| Crystal | Space group | Case | Method | Remark | Specific surface energy [J/m²] |
|---|---|---|---|---|---|
| Ga3NAsSb | Imm2 | (100) surface, 3.7 Å film | r²SCAN+SOC | doubtful: it includes the strain energy of another functional's geometry | 0.4 |
| IrZrP | P-62m | (10-10) surface, 11.0 Å film | PET-MAD-S 1.6 (machine-learned potential) | - | 2.3 |
| GaCoTi2 | P4/mmm | (110) surface, 3.9 Å film | PBEsol | - | 1.8 |
| Ag4Pd5 | I4/mmm | (100) surface, 16.8 Å film | HSE06 | doubtful: it includes the strain energy of another functional's geometry | 1.4 |
| LiPoO2Br | P21/m | (010) surface, 8.2 Å film | mBEEF | doubtful: it includes the strain energy of another functional's geometry | 0.3 |
| Cd2MgO3 | Cmc21 | (100) surface, 15.8 Å film | vdW-DF3-opt2 | doubtful: it includes the strain energy of another functional's geometry | 1.0 |
| Ir2Nb2Mg | P4/mbm | (100) surface, 7.6 Å film | HSEsol | doubtful: it includes the strain energy of another functional's geometry | 2.9 |
| Ga2In2S3Se3 | C2 | (100) surface, 19.0 Å film | vdW-DF-cx | doubtful: it includes the strain energy of another functional's geometry | 0.5 |